## HfPdNi2Ge2 in P4mm
GGA-PBEsol results
intrinsic resistivity at 300 K: 75.3 micro-ohm cm

## CoPt in P4/nmm, using the RuPt cell parameters
LDA+SOC results
calculated band gap: 0.00 eV
expt.: unstrained CoPt (P4/mmm): band gap 0 eV (metallic, no gap)

## CaAlNbIr2 in I-4m2
GGA-PBEsol results
ΔEf: -0.57 eV/atom

## AlNb6Pt in Pm-3
AM05 results
average DOS within approximately ±0.2 eV of the Fermi level: 1.463 states/eV per atom